RPBE run on single Cu adatom on a coherently strained Ru bilayer on a substrate of Pt(111) (remark: not checked against measurements; the added element's arrangement is assumed) finished: E_d (hopping, easiest direction) = 0.097 eV
r²SCAN+rVV10//rev-vdW-DF2 run on NH3* on hfac-precovered Ru(0001) (1.3 hfac/nm²), 1.59 nm² cell, hfac: hexafluoroacetylacetonate (remark: the same calculation in rev-vdW-DF2 missed its lab check on clean surfaces) finished: chemisorption or physisorption energy (negative if bound) = -1.76 eV
binary-encounter-Bethe (BEB) theory on G0W0 levels//ωB97X-D3(BJ) run on gaseous Ni(EtCp)(OH), name: (ethylcyclopentadienyl)(hydroxo)nickel (remark: not checked against measurements) finished: electron-impact ionization rate constant (Maxwellian EEDF, T_e = 2 eV) = 6.5e-16 m³/s, electron-impact ionization rate constant (Maxwellian EEDF, T_e = 3 eV) = 4.6e-15 m³/s, electron-impact ionization rate constant (Maxwellian EEDF, T_e = 5 eV) = 2.8e-14 m³/s, electron-impact ionization rate constant (Maxwellian EEDF, T_e = 10 eV) = 1.5e-13 m³/s
r²SCAN run on a-InGaZnO (In:Ga:Zn = 2:3:1), O atom (bonded to 1 Ga and 2 Zn; 2.52 Å from the defect) at interstitial H (charge -1; as a hydroxyl; nearest metals Zn at 2.3 Å, Zn at 2.4 Å, Ga at 2.5 Å, Ga at 2.6 Å and Zn at 2.7 Å) (remark: such values missed their lab check; a learned potential made the glass; metals trap two of the electrons, and in HSE06 such forms are almost never as stable as charge +1) finished: ¹⁷O quadrupole coupling C_Q (eQV_zz/h) = 5.42 MHz, EFG tensor asymmetry = 0.70
DD-PBE0 on HSE06 geometries run on hexagonal La2O3, (Hf_{La}–F_{O}) defect complex, charge -1, spin 1/2, on the O site with 6 La at a mean 2.73 Å, about C1 symmetry, nucleus: La with 7 O at 2.39 to 2.99 Å, 3.75 Å from the atom with the most spin (remark: the cell is far too small for this state; the isotropic part lacks core polarization) finished: ¹³⁹La isotropic hyperfine coupling constant = 21.5 MHz, axial component T of the ¹³⁹La A-tensor (A∥ = a_iso + 2T) = 9.42 MHz
HSE06-D3(BJ)//r²SCAN+rVV10 run on hydroxylated monoclinic HfO2(-111), with 2.3 terminal OH and 2.3 bridging OH per nm², reaction CoCp(CO)2 → Co(C5H5)(CO)* + CO (neutral ligand's displacement), 1.31 nm² cell (remark: not checked against measurements; a spin crossing wasn't calculated; its electronic state is in doubt; the barrier may be largely the molecule's release from another site) finished: activation barrier from the adsorbed state = 1.29 eV, E_TS − E(separated reactants) = 0.23 eV, ΔE‡_rev (adsorbed products) = 0.26 eV
r²SCAN ΔSCF on r²SCAN+rVV10 geometries run on amorphous Si3N4 with 4.3 F and 4.3 NH per nm², F atom (bonded to W; one of 6 alike) of intact adsorbed WF6, coverage 0.86 per nm² (remark: not checked against measurements; one small patch, and a learned potential made the glass; the surface is metastable, as it has a lower form; at best metastable, as a reacted form is lower; less sure, as electrons probably drifted into a level that the hole pulls down) finished: F 1s core-level shift (CLS) from the line of F bound to W in gas-phase WF6 = -2.97 eV, final-state contribution to the F 1s core-level shift relative to F bonded to W in gas-phase WF6 = -1.23 eV
rev-vdW-DF2 run on Ni(C2H5)Cl adsorbed on the Al-terminated Ni2Al3(10-11) surface finished: q_ads (Bader) = -2.80 e, ΔWF on adsorption, 1.21 nm² per adsorbate = 0.24 eV, highest unscaled harmonic adsorbate frequency ω_max = 2967 cm^-1